First-principles data

With ωB97M-V with measured sublimation enthalpies, we obtain for the reaction Ru(C2H5)Cp(CO)2(g) + (CH3)3CNH2(g) → Ru(s) + 5 C2H4(g) + HCN(g) + 2 CO(g) (remark: this method missed its lab check) a heat of reaction at 298 K (ΔH) of 5.04 eV. Calculations on fcc Ir(111) with 12.7 O atoms per nm², deposited at random and annealed (mean of 2 samples, 102 Å² surface cell) with LAK + Boltzmann transport (remark: the same calculation in r2SCAN missed its lab check; some of the deposited atoms didn't stay) yield a drift-momentum loss fraction 1 − p on electron scattering (specular = 0) of 0.910 and a dρ/d(1/t) per surface in the thick-film limit of 5.38 μΩ cm nm. With CCSD(T)//ωB97X-D3(BJ), we obtain for gaseous MnF3 (name: manganese trifluoride) (remark: not checked against measurements; a large triples correction; spin-contaminated) a vertical ionization energy of 12.67 eV. Calculations on Mo on Ta's site in amorphous Ni50Ta50 (mean over sites) with PBEsol on r2SCAN geometries (remark: not checked against measurements; a learned potential made the glass; only 2 sites gave a value; sites were chosen for an easy hop of the host's atom) yield a vacancy binding energy, Eb, with a neighbouring Ta vacancy (positive if attractive) of -0.48 eV and a jump barrier into an adjacent tantalum vacancy of 0.26 eV.